{"formula": "H-terminated Si(100)-(2×1) (one H per dimer atom)", "case": "etch step (*Si)2(*SiH)SiH → the surface without it + SiH2(g) (SiH2 leaving, with its neighbour's H), lateral cell size: 1.18 nm²", "xc": "HSE06-D3(BJ)//r²SCAN+rVV10", "remark": "its k-points omit Γ, so the gap may be too wide; the saddle covers only part of the step", "calculated gap of the thin slab with its surface states (at the transition state) [eV]": 1.35}
{"formula": "(001) surface of monoclinic HfO2, hydroxylated with 7.6 bridging OH per nm²", "case": "reaction O-H* + O-Sn(NMe2)3* → (O)2Sn(NMe2)2* + HNMe2 (later ligand exchange; following O-H* + Sn(NMe2)4 → O-Sn(NMe2)3* + HNMe2; the grafted Sn is bonded to two O and one OH of the surface), computational cell spanning 1.06 nm^2", "xc": "HSE06-D3(BJ)//r²SCAN+rVV10", "calculated gap of the thin slab with its surface states (before the step) [eV]": 3.62, "highest occupied level of the slab (before the step, relative to vacuum) [eV]": -5.36, "lowest unoccupied level of the slab (before the step, relative to vacuum) [eV]": -1.74, "calculated gap of the thin slab with its surface states (at the transition state) [eV]": 3.94, "calculated gap of the thin slab with its surface states (after the step, with any gaseous product gone) [eV]": 4.42, "highest occupied level of the slab (after the step, with any gaseous product gone, relative to vacuum) [eV]": -5.77}
{"formula": "bare α-Al2O3(0001)", "case": "reaction SiH4 → SiH3* + H* (dissociative adsorption), computational cell spanning 1.37 nm^2", "xc": "HSE06-D3(BJ)//r²SCAN+rVV10", "calculated gap of the thin slab with its surface states (before the step) [eV]": 6.16, "highest occupied level of the slab (before the step, relative to vacuum) [eV]": -7.44, "lowest unoccupied level of the slab (before the step, relative to vacuum) [eV]": -1.28}
{"formula": "Si(001)-2×1 topped by a layer of Ge and otherwise clean", "case": "reaction SiHCl* → SiH* + Cl* (decomposition of an adsorbed fragment; the group's Cl moves to a surface Ge atom that is two bonds from its site) bridging the two atoms of one dimer (Ge and Ge), computational cell spanning 2.36 nm^2", "xc": "HSE06-D3(BJ)//r²SCAN+rVV10", "remark": "its k-points omit Γ, so the gap may be too wide", "calculated gap of the thin slab with its surface states (before the step) [eV]": 1.07, "highest occupied level of the slab (before the step, relative to vacuum) [eV]": -5.27, "lowest unoccupied level of the slab (before the step, relative to vacuum) [eV]": -4.20}